compound & system & theory & remark & log10 of the net rate per site in s⁻¹ at 150 °C, ignoring competing reactions & log10 of the net rate per site in s⁻¹ at 250 °C, ignoring competing reactions & log10 of the net rate per site in s⁻¹ at 350 °C, ignoring competing reactions \\
\hline
OH-terminated amorphous SiO$_{2}$ (4.1 OH nm⁻²) & reaction [C8H10O2Si]H* + RuO4 → [C8H10O2Si]ORuO2(OH)* at a full inhibitor layer of trimethoxy(phenyl)silane (bound by SiPh(OMe)3 + H* → SiC8H11O2* + CH4O; 2.1 per nm²), less one molecule per cell,, 1.45 nm² periodic slab, gas held at 10 Pa & transition-state theory on optB88-vdW//r2SCAN+rVV10 & not checked against measurements; a lower path may exist; one patch of a glass that a learned potential made; the reference layer relaxed to a lower form; the slab has a lower form; with estimated vibrations & -4.4 & -3.5 & -2.9 \\